DFT results

the CC(O)CCO adsorbate on Mo(321) was studied in rev-vdW-DF2, where its nearest surface Mo distance from adsorbate C equals 2.11 angstrom, its nearest surface Mo distance from adsorbate O equals 2.14 angstrom, its longest C-C bond length in the adsorbate equals 1.46 angstrom and its largest C-O bond length inside the adsorbate equals 1.40 angstrom.